First-principles data

[r²SCAN] Na2GeMoN4 (I-4): lowest optical phonon at the zone centre (negative if imaginary) = 128.7 cm⁻¹, mean electronic relative permittivity = 5.211, long-wavelength refractive index (mean over directions) = 2.283, birefringence (extraordinary less ordinary index) = 0.026
[LAK] VCrB (Ima2) (remark: doubtful: it includes the strain energy of another functional's geometry): formation energy = -0.29 eV per atom
[HSE06] BaSrRhNiO6 (F-43m): formation energy = -1.65 eV per atom
[PBEsol] NiGaAs (F-43m): volume = 15.1 Å³ per atom
[MACE-MPA-0 (machine-learned potential)] HfPd3Zn2 (P4/mmm): elastic constant C44 = 44.89 GPa, Poisson's ratio (Hill average) = 0.379
[PBEsol] KCa2InBr6 (R3) (remark: without LO-TO splitting): highest zone-center phonon = 199 cm⁻¹
[r²SCAN] CsRb2TlCl4 (P2/m): formation energy = -1.96 eV per atom
[MACE-MPA-0+D3(BJ) (machine-learned potential)] ordered Mg0.4Zn0.6Se0.6Te0.4 (Cm): volume = 26.4 Å³ per atom
[r²SCAN] ordered Sc0.75In0.25N (I4/mmm): volume = 11.8 Å³ per atom
[SevenNet-0 (machine-learned potential)] Ta2CrMn2Co (C2/m): transverse speed of sound in a polycrystal = 1.799 km/s, elastic Debye temperature = 256.4 K
[r2SCAN+D3(BJ)] In2S2Te (I41md): formation energy = -0.68 eV per atom
[PBEsol] Cd4Zn2SeS3Te2 (C2): formation energy = -0.54 eV per atom
[HSE06] ScNbO4 (C2/m): volume = 13.6 Å³ per atom
[r²SCAN] FrCs2I3Br6 (C2/m): formation energy = -1.27 eV per atom
[GFN1-xTB (tight binding)] Sn6SiC (P3m1) (remark: without LO-TO splitting): highest zone-center phonon = 534 cm⁻¹
[TASK] GaAl6BN8 (F-43m): calculated smallest direct gap = 4.524 eV
[PET-OMAD-S (machine-learned potential)] A15 Cr3Ge, ε_biax = -3% in the (001) plane: volume = 11.1 Å³ per atom
[PET-OMAD-S (machine-learned potential)] ordered InP0.8Sb0.2 (I-4m2), ε_biax = -1% in the (001) plane (remark: without LO-TO splitting): highest zone-center phonon = 319 cm⁻¹
[r²SCAN] CsKHgO2 (I4mm): lowest optical phonon at the zone centre (negative if imaginary) = 41.94 cm⁻¹
[DD-RSH-CAM] S (C2221): calculated smallest direct gap = 3.536 eV
[HSE06] InB4P3As2 (R3m), external pressure of 6 GPa: density of states within about 0.2 eV of the Fermi level = 0.108 states/eV per atom
[SCAN+rVV10] SrRu2GeAs (I4mm): volume = 18.8 Å³ per atom
[PBEsol] In2AlN3 (I-4m2), ε_biax = +0.75% in the (001) plane: volume = 13.6 Å³ per atom
[MACE-MPA-0+D3(BJ) (machine-learned potential)] Sr3CaSO3 (Amm2): highest zone-centre vibration of the computed cell = 373.8 cm⁻¹